Calculated properties

With PBE0-D3(BJ)/SMD//B3LYP-D4, we obtain for silicon nitride Si-N scission by OH⁻ with N(CH3)4⁺ (aqueous, cluster model Si(NH2)(OH)2-NHSiH3) (3 further explicit waters, etchant at 1 mol/L, its parts already together, associative path) (remark: this method missed its lab check) a Gibbs energy of the reactant complex relative to the separated reactants (25 °C) of -14.6 kJ/mol, a Gibbs energy of the first transition state relative to the separated reactants (Si-O forms and H transfer, 25 °C) of 42.3 kJ/mol, a Gibbs energy of the first intermediate relative to the separated reactants (adduct, 25 °C) of 17.8 kJ/mol, a Gibbs energy of the second transition state relative to the separated reactants (2 H transfers, 25 °C) of 25.3 kJ/mol, a Gibbs energy of the second intermediate relative to the separated reactants (adduct, 25 °C) of -8.0 kJ/mol and a Gibbs energy of the third transition state relative to the separated reactants (Si-N breaks and 2 H transfers, 25 °C) of 44.9 kJ/mol.